Calculated properties

1. monoclinic Bi3ScO6 (P2_1/c): hybrid DFT (HSE06) calculated widest DOS gap near the Fermi level EF 3.357 eV, calculated gap between the highest occupied and lowest unoccupied levels 3.357 eV
2. In8AlGaAs10 (Cm): DFT (r2SCAN) enthalpy of formation -0.41 eV/atom